First-principles data

| compound | functional | remark | solute segregation energy from the preferred site in bulk aluminum (negative for binding) [eV] |
|---|---|---|---|
| grain boundary diffusion of Si along the Σ5 (210)[001] symmetric tilt grain boundary in fcc Al | RPBE | the same calculation in r2SCAN missed its lab check | -0.29 |